{"formula": "SiO2 on Si0.75Ge0.25(001) strained to Si", "case": "Si dangling bond (backed by two Si and one Ge, a model of the Pb1 centre) with added H near the interface, 1.0 Å into the Si0.75Ge0.25 from interface 1", "xc": "r²SCAN", "remark": "one site in one model; this method missed its lab check", "Si-H bond length, charge state 0 [Å]": 1.474, "ν̃_harm(Si-H), charge state 0 [cm-1]": 2287, "anharmonic ν̃(Si–H) stretch, charge state 0 [cm-1]": 2226, "harmonic ω(Si-D) at charge state 0 [cm-1]": 1646, "anharmonic Si-D stretch wavenumber at charge state 0 [cm-1]": 1614}